orthorhombic iridium copper boride IrCuB (210) in Fdd2
functional: DFT (r2SCAN)
γ_surf: 2.02 J m⁻²

rhombohedral AsInSeZn in R3m
functional: hybrid DFT (HSE06)
theoretical smallest direct gap: 0.98 eV
theoretical band gap in the presence of spin-orbit coupling: 0.85 eV

monoclinic potassium niobium bromide K2Nb3Br9 (001) in C2/m
functional: r2SCAN+rVV10
γ_surf: 0.16 J m⁻²

Cu2HgGeSeS3 in Cm
functional: DFT (r2SCAN)
mean atomic volume: 20.7 Å³ per atom

tetragonal intermetallic NbPd6Cd in P4/mmm
functional: DFT (r2SCAN)
theoretical electronic band gap: 0.00 eV

Zr4Os2N in Fd-3m, (211) surface
functional: DFT (r2SCAN)
γ_surf: 2.31 J m⁻²

orthorhombic titanium rhenium nitride Ti15ReN8 in Imm2
functional: DFT (r2SCAN)
magnetization M: 0.00 μ_B/atom

rhombohedral ordered PbTe0.5S0.5 in R-3m
functional: DFT (r2SCAN)
G-modulus: 28 GPa
Young's modulus E: 71 GPa

Fe7Ga in I4/mmm, (001) surface
functional: RPBE
E_ad of H using RPBE: -0.22 eV
CH3 adsorption energy (RPBE): 0.74 eV
RPBE adsorption energy difference ΔE_H − ΔE_CH3: -0.96 eV

rhombohedral bismuth tin selenide Bi2SnSe4 in R-3m
functional: DFT (r2SCAN)
energy separation to the next band at the valence band maximum: 1.06 eV

B1 rubidium fluoride
functional: DFT (r2SCAN)
magnetization M: 0.00 μ_B/atom

orthorhombic intermetallic ZrNi2Zn3 (011) in Imm2, slab: large
functional: RPBE
E_ad of H using RPBE: -0.52 eV
CO adsorption energy (RPBE): -1.296 eV
RPBE adsorption energy difference ΔE_H − ΔE_CO: 0.77 eV